DFT results

- PtSe2, 2D sheet, -2.4% in-plane uniaxial strain perpendicular to the shortest lattice vector: GFN1-xTB (tight binding) (remark: doubtful) CBM effective mass 0.43 m_e
- hexagonal HfCrN2 [No. 187]: PBE E_form -0.77 eV/atom